| Crystal | Case | Method | Remark | O 1s XPS binding energy shift (initial-state approximation) referenced to the mean of all O sites in the defect-free film [eV] | Initial-state O 1s core-level binding energy shift relative to the same atom in the defect-free structure [eV] |
|---|---|---|---|---|---|
| amorphous InGaZnO4 | O atom (bonded to 1 In and 2 Ga; 3.22 Å from the defect) at interstitial H (charge +1; as a hydroxyl; nearest metals In at 2.5 Å, In at 2.7 Å, Ga at 2.7 Å, Ga at 2.9 Å and In at 3.1 Å) | DFT (r2SCAN) | not checked against measurements; a learned potential made the glass; without the cell's charged background, about 0.2 eV higher per unit of positive charge; with the core hole its sign may differ | 0.33 | 0.03 |